DFT results

CoIn₅ (space group I4/mcm), (100) slab, d_slab = 6.9 Å
functional: r²SCAN
mean density of states in a window of roughly ±0.4 eV centred on EF: 0.652 states/eV per atom

Mg3Y3Cu2Ga (space group P31m)
functional: SOGGA
mean density of states in a window of roughly ±0.4 eV centred on EF: 0.732 states/eV per atom

V₁₅Pt (space group Pm-3m), neutral Pt-on-vanadium antisite (site 1 of 4), 32-atom supercell
functional: r²SCAN
mean density of states in a window of roughly ±0.4 eV centred on EF: 1.174 states/eV per atom

Ti₂RhSi₂ (space group P4/mbm), neutral Rh monovacancy, 30-atom supercell
functional: LDA
mean density of states in a window of roughly ±0.4 eV centred on EF: 0.654 states/eV per atom

CoNi₂Al₃ (space group P4/mmm), neutral Ni monovacancy (site 1 of 3), 48-atom supercell
functional: optPBE-vdW
mean density of states in a window of roughly ±0.4 eV centred on EF: 0.489 states/eV per atom
spin polarization near EF: 4.45 %
max. atomic spin moment ms: 0.284 μ_B

Mg₂B (space group P-3m1)
functional: rev-vdW-DF2
mean density of states in a window of roughly ±0.4 eV centred on EF: 0.293 states/eV per atom

Y₂ZnAl (space group Fm-3m)
functional: HSE
mean density of states in a window of roughly ±0.4 eV centred on EF: 0.473 states/eV per atom

Hf₆MnSn₂ (space group P-62m), neutral Sn monovacancy, 27-atom supercell
functional: r²SCAN
mean density of states in a window of roughly ±0.4 eV centred on EF: 0.900 states/eV per atom

Mo₂NiAl₅ (space group P4/mmm), neutral Ni monovacancy, 32-atom supercell
functional: HSE
mean density of states in a window of roughly ±0.4 eV centred on EF: 0.151 states/eV per atom
spin polarization near EF: -10.82 %
net magnetic moment of the simulation cell (spin only): 2.064 μ_B
max. atomic spin moment ms: 0.899 μ_B

WIrNi₄ (space group F-43m)
functional: SG4
mean density of states in a window of roughly ±0.4 eV centred on EF: 1.056 states/eV per atom

Pt2Ni4Al5Ga (space group I4mm), far pair
functional: r²SCAN+rVV10
mean density of states in a window of roughly ±0.4 eV centred on EF: 0.391 states/eV per atom

γ-TiAl (space group P4/mmm), Rh replacing Ti, 12.5% Rh-doped
functional: r²SCAN
mean density of states in a window of roughly ±0.4 eV centred on EF: 0.825 states/eV per atom

Co₄Rh₂Ni₅ (space group P1)
functional: GGA-PBEsol
mean density of states in a window of roughly ±0.4 eV centred on EF: 1.286 states/eV per atom
spin polarization near EF: -40.78 %
max. atomic spin moment ms: 1.806 μ_B
alloy formation enthalpy from the P-1 parent compounds Rh₆Ni₅ and Co₆Ni₅: 12.87 meV/atom

LaIrSb (space group P31m), neutral Sb-on-Ir antisite (next to 6 La and 3 Sb), 27-atom supercell
functional: GGA-PBEsol
mean density of states in a window of roughly ±0.4 eV centred on EF: 0.578 states/eV per atom

BaPd₆Si₄ (space group P-6m2), neutral Pd monovacancy (11-fold site), 33-atom supercell
functional: MS1
mean density of states in a window of roughly ±0.4 eV centred on EF: 0.399 states/eV per atom

BaLaAl₂Ge₂ (space group P-3m1)
functional: r²SCAN
mean density of states in a window of roughly ±0.4 eV centred on EF: 0.428 states/eV per atom

Ti₂MoC₂Si (space group P3m1), neutral Mo-on-Ti antisite (site 3 of 4), 48-atom supercell
functional: HSE
mean density of states in a window of roughly ±0.4 eV centred on EF: 0.323 states/eV per atom

MgIn2Ga2 (space group P4/mbm)
functional: GGA-PBEsol
mean density of states in a window of roughly ±0.4 eV centred on EF: 0.444 states/eV per atom

Tl₂LiMnH₆ (space group P-3m1)
functional: LDA
mean density of states in a window of roughly ±0.4 eV centred on EF: 0.284 states/eV per atom
spin polarization near EF: -97.72 %
max. atomic spin moment ms: 2.057 μ_B

Ta₅Nb₂C₇ (space group R-3m)
functional: HSE12s
mean density of states in a window of roughly ±0.4 eV centred on EF: 0.277 states/eV per atom

Pt₅ZnAs (space group P4/mmm), P replacing As, 1 out of 4
functional: r²SCAN+rVV10
mean density of states in a window of roughly ±0.4 eV centred on EF: 0.423 states/eV per atom

VPd2Ag (space group P4/mmm), Pt substituting for Pd, 1 in 16
functional: HSEsol
mean density of states in a window of roughly ±0.4 eV centred on EF: 0.605 states/eV per atom

V6MoFe (space group Pm-3)
functional: TASK
mean density of states in a window of roughly ±0.4 eV centred on EF: 0.975 states/eV per atom

Ir3Rh (space group P4/mmm), Ni substituting for Ir (next to 12 Ir), 1 in 24
functional: GGA-PBEsol
mean density of states in a window of roughly ±0.4 eV centred on EF: 1.061 states/eV per atom